First-principles data

Within DFT-LDA, a (001)-oriented surface of As1 Co1 Te1 in P2₁3 (t_film = 14.8 Å) (remark: doubtful: it includes the strain energy of another functional's geometry) is found to have a surface energy of 1.11 J/m2.
Within SOGGA, a (110)-oriented surface of Mo1 Nb1 W2 in Fm-3m (t_film = 6.7 Å) (remark: doubtful: it includes the strain energy of another functional's geometry) is found to have a surface energy of 3.54 J/m2.
A (11-20)-oriented surface of Co1 Ge2 Pd1 Si2 in R3m (t_film = 7.9 Å) was studied in HSE (remark: doubtful: it includes the strain energy of another functional's geometry), where its surface energy equals 1.19 J/m2.
Within r2SCAN+SOC, the (001) surface of Ti3MoRh in Cmcm (6.6 Å film) (remark: doubtful: it includes the strain energy of another functional's geometry) is found to have a surface energy of 2.28 J/m2.
A (111)-oriented surface of L12 Ni₃Ge (t_film = 10.2 Å) was studied in r²SCAN, where its surface energy equals 1.84 J/m2.
Within HSE, a (001)-oriented surface of Ag2 F5 Zn1 in Cmcm (t_film = 15.9 Å) (remark: doubtful: it includes the strain energy of another functional's geometry) is found to have a surface energy of 0.22 J/m2.
Within HISS, a (100)-oriented surface of Ag1 Ba6 Mg5 in Cmmm (t_film = 9.0 Å) (remark: doubtful: it includes the strain energy of another functional's geometry) is found to have a surface energy of 0.44 J/m2.
A (010)-oriented surface of Al7 Co2 Fe2 in C2/m (t_film = 11.1 Å) was studied in GGA-PBEsol, where its surface energy equals 2.21 J/m2.
Within GGA-PBEsol, the (010) surface of Th2Al2C3 in Pnnm (5.8 Å film) is found to have a surface energy of 2.02 J/m2.
A (11-20)-oriented surface of As1 Hf1 P1 Zr1 in P-3m1 (t_film = 7.4 Å) was studied in HSE (remark: doubtful: it includes the strain energy of another functional's geometry), where its surface energy equals 1.76 J/m2.
The (010) surface of La6Co2N in C2/m (3.8 Å film) was studied in GGA-PBEsol, where its surface energy equals 0.84 J/m2.
Within r2SCAN+rVV10, a (11-20)-oriented surface of Ni1 Pt2 Si3 Ti3 in P3m1 (t_film = 4.1 Å) is found to have a surface energy of 2.42 J/m2.
Within r2SCAN+SOC, a (100)-oriented surface of Pt1 Si2 in Pnnm (t_film = 11.3 Å) is found to have a surface energy of 2.04 J/m2.
The (10-11) surface of W7Co6 in R-3m (12.2 Å film) was studied in MACE-MPA-0 (machine-learned potential), where its surface energy equals 3.10 J/m2.
A (100)-oriented surface of Al2 In3 Sb5 in I-4m2 (t_film = 4.5 Å) was studied in HSE12s (remark: doubtful: it includes the strain energy of another functional's geometry), where its surface energy equals 0.42 J/m2.
A (11-20)-oriented surface of Bi2 O6 U1 in P-3m1 (t_film = 5.8 Å) was studied in r²SCAN, where its surface energy equals 0.57 J/m2.
A (11-20)-oriented surface of Cd1 S2 Se3 Zn4 in R3m (t_film = 4.0 Å) was studied in PET-OMat-S (machine-learned potential), where its surface energy equals 0.24 J/m2.
Within PET-OMAD-S (machine-learned potential), a (100)-oriented surface of Ag3 Cu1 In1 in Pnma (t_film = 13.9 Å) is found to have a surface energy of 1.23 J/m2.
Within DFT-LDA, the (110) surface of half-Heusler ZrPdGe in F-43m (4.3 Å film) (remark: doubtful: it includes the strain energy of another functional's geometry) is found to have a surface energy of 1.95 J/m2.
The (0001) surface of Co2GaGe2 in P-3m1 (4.7 Å film) was studied in r2SCAN+rVV10 (remark: doubtful: it includes the strain energy of another functional's geometry), where its surface energy equals 1.27 J/m2.
The (110) surface of BaCuMnSe3 in Cmcm (3.8 Å film) was studied in HSE (remark: doubtful: it includes the strain energy of another functional's geometry), where its surface energy equals 0.30 J/m2.
Within GGA-PBEsol, a (110)-oriented surface of Al1 Co1 Li1 Ta1 in F-43m (t_film = 4.2 Å) is found to have a surface energy of 2.19 J/m2.
A (010)-oriented surface of Ag2 In1 Mg8 in Imm2 (t_film = 7.1 Å) was studied in MACE-MPA-0 (machine-learned potential), where its surface energy equals 0.68 J/m2.
A (110)-oriented surface of Al1 Cr1 Mn1 Ti1 in F-43m (t_film = 8.4 Å) was studied in GGA-PBEsol, where its surface energy equals 2.41 J/m2.